DFT results

Calculations on 2H-SiC (started as wurtzite) with MEAM (force field) yield a total energy with respect to the R3m structure of -402.7 meV atom⁻¹.